Simulation summary

- single tungsten adatom at the B-type step edge, with its triangular microfacet, on copper (111): DFT (PBEsol) (remark: the adatom is metastable, as it's lower once it enters or rearranges the surface; functionals disagree on its spin) energy change on moving from the terrace to the foot of the step -1.280 eV
- single interstitial Ga atom in a-HfO$_2$, +2 charge state, Fermi level at the middle of the gap, averaged over supercells using the most stable site in each: DFT (r2SCAN) (remark: not checked against measurements; a learned potential made the glass; charge or spin leaves the guest in some cells) dissolution energy relative to bulk Ga 0.54 eV, E$_{sol}$ (ref. free Ga atom) -2.30 eV
- reaction ZrBr$_2$* + H* → ZrBr* + HBr* on Al-terminated D023-ZrAl$_3$(110): harmonic transition-state theory on RPBE//rev-vdW-DF2 log10 of the forward rate coefficient in s⁻¹ per surface site at 200 °C, for unit coverages of the reactants -6.3, log10 of the forward rate coefficient in s⁻¹ per surface site at 300 °C, for unit coverages of the reactants -2.9, log10 of the forward rate coefficient in s⁻¹ per surface site at 400 °C, for unit coverages of the reactants -0.5, 300 °C reverse rate constant per site at unit coverages, log10(k/s⁻¹) 12.0
- Si$_{40}$C$_{44}$H$_{60}$ model of a-SiC:H at 42 at% H, reaction Si-Si + H2S → Si-SH + H-Si of one molecule with one Si-Si bond, at one 2.4 Å bond picked for a low transition state, with the attacked Si bonded to 3 C and 1 Si, and the leaving Si to 3 C and 1 Si at angles of 96°, 101° and 118° to the bond, with the molecule beside it, before it reacts: r²SCAN+rVV10 (remark: the glass is a bond-switching model) interatomic distance between the attacked and leaving silicon atoms 2.40 Å, Si–S distance (attacked atom to the molecule's S) 4.41 Å, separation of the migrating hydrogen from the molecule-derived sulfur 1.35 Å, r(leaving Si···transferred H) 4.58 Å
- a-Al$_2$O$_3$ (7.2 OH/nm²), surface O atom (bonded to 2 Al; accepting an H bond from N; 1.0 Å below the adsorbate-free surface's top heavy atom) beside reacted Ta(NtBu)(NEt2)3 (turned into C16H41N4Ta (with H2 from the slab, on O)), adsorption density 0.45 nm⁻²: r²SCAN+rVV10 (remark: one small patch, and a learned potential made the glass; the surface is metastable, as it has a lower form; other products may be lower) d_O-Al 1.76 Å, acceptor···H separation in the H bond accepted from N–H 1.62 Å
- amorphous indium-gallium oxide (1:2 In:Ga), In atom (bonded to 5 O; 3.51 Å from the defect) at an O vacancy holding one H (charge -1; as H on metal; the missing O was bonded to 2 In and 1 Ga; nearest metals In at 1.9 Å, In at 1.9 Å, Ga at 1.9 Å, In at 3.3 Å and Ga at 3.5 Å): DFT (r2SCAN) (remark: not checked against measurements; a learned potential made the glass; metals trap two of the electrons, and in HSE06 such forms are almost never as stable as charge +1; without the cell's charged background, about 0.2 eV higher per unit of positive charge; with the core hole its sign may differ) initial-state contribution to the In 1s binding energy shift from the average over In atoms in the defect-free film 0.20 eV, In 1s binding energy shift without final-state effects, relative to the same atom in the absence of the defect 0.07 eV
- gaseous WF5(OEt), name: ethoxopentafluorotungsten: G0W0@ωB97X-D3(BJ)//ωB97X-D3(BJ) (remark: not checked against measurements) negative of the energy of occupied level 19 relative to vacuum, counted from the highest, degenerate levels grouped 32.4 eV, negative of the energy of occupied level 20 relative to vacuum, counted from the highest, degenerate levels grouped 36.3 eV, negative of the energy of occupied level 21 relative to vacuum, counted from the highest, degenerate levels grouped 37.1 eV
- pre-reaction complex of the gas-phase oxidative addition RuCl₂(CO)₂ + CH₃OH → RuH(CH₃O)Cl₂(CO)₂, singlet state: r²SCAN-D4//ωB97X-D3(BJ) (remark: not checked against measurements) relative enthalpy at 298 K (vs. separated reactants) -116.2 kJ/mol
- gas-phase reaction Hf(CH3O)(MeCp)2(CH3) + cyclo[CH2SiH2CH2SiH2] → Hf(CH2SiH2CH2SiH2OCH3)(MeCp)2(CH3), second reactant: a molecular model of a carbosilane ring of two Si; surface modeled: a low-k organosilicate: ωB97X-D3(BJ) relative entropy of the transition state with respect to the separated reactants at 298 K and 1 bar, singlet pathway -238.5 J/(mol K), ZPE contribution to the activation enthalpy ΔH‡ relative to separated reactants, singlet path 17.1 kJ/mol
- otherwise H-saturated Ge(001)(2×1), reaction I* + H* → HI(g) (recombinative desorption) at neighbouring atoms of two dimers in one row (Ge-I and Ge-H), 2.56 nm² surface cell: r²SCAN+rVV10 (remark: this method missed its lab check on barriers; no saddle was found) E$_{act}$ 2.68 eV
- a free-standing (0001) film of 7 cation layers cut from wurtzite (P63mc) ZnO, 2×2 cell, with 2 × (OH⁻ added on the positive face and H⁺ added on the negative face), doped with 1 Mg for Zn per 36 Å² cell, dopants in the middle layers: one-shot HSE06 on r²SCAN+rVV10 orbitals and geometries (remark: not checked against measurements; sensitive to the arrangement of H; the k-mesh can miss a band edge) ionization energy at the positive polar face 5.31 eV, ionisation energy I of the surface with negative bound charge 5.71 eV, electron affinity χ of the positively poled surface 2.69 eV, electron affinity (negative polarization face) 3.08 eV, calculated E$_{gap}$ (counting any surface states) 2.62 eV
- 4H-silicon carbide (P6$_3$mc), Si–Mg defect pair (Si$_\text{C}$–Mg$_\text{Si}$), 4H polytype, charge +3, spin 1/2, on the quasi-cubic site of C and the quasi-cubic site of Si, about Cs symmetry, nucleus: Si with 3 C at 1.86 to 1.89 Å, 3.25 Å from the atom with the most spin: PBEsol on HSE06 geometries (remark: the isotropic part lacks core polarization) ²⁹Si isotropic hyperfine coupling constant 13.5 MHz, anisotropic ²⁹Si hyperfine constant b (A∥ = a + 2b) 2.88 MHz
- V_O with added N near the a-HfO$_2$/a-In$_3$GaZn$_2$O$_8$ interface, at a depth of 0.5 Å in amorphous In$_3$GaZn$_2$O$_8$ from interface 2: hybrid DFT (HSE06) (remark: one site in one model; a metastable level; the glass itself may hold the carrier; includes a wider rearrangement of the stack; this method missed its lab check) (+4/+3) charge transition level above the VBM of amorphous In$_3$GaZn$_2$O$_8$ 1.95 eV
- otherwise H-saturated Si(110) surface, band of the bend of SiH bonded to three Si (mixed with the wag of PH2 bonded to Si; 7 modes per cell) at the reacting site after the step PH3(g) → PH2* + H* (at two bonded surface atoms (bare Si and bare Si)), cell area 1.3 nm²: r²SCAN+rVV10 (remark: not checked against measurements; the product may have lower forms) infrared band strength per cell for out-of-plane polarisation 5.1 km/mol
- gas-phase dissociation Ge(Me-amd)2⁻ (rearranged) → Ge(Me-amd) + Me-amd⁻, Me-amd: N,N'-dimethylacetamidinato: ωB97M-V//ωB97X-D3(BJ) (remark: not checked against measurements; the ion is at best metastable) energy of dissociation at 0 K 0.55 eV
- amorphous Al2O3 on amorphous InGa3Zn2O8, O atom (bonded to 1 Al at 1.77 Å, 1 Zn at 1.94 Å and 1 In at 2.14 Å; 2.5 Å from the defect's centre; 1.8 Å into the amorphous InGa3Zn2O8 from the interface) at N on O's site with added H (charge 0; 1.0 Å into the amorphous InGa3Zn2O8 from the interface) in a stack: hybrid DFT (HSE06) (remark: one small model of the interface) IAO-derived net atomic charge q(O) in the ground state -1.03 e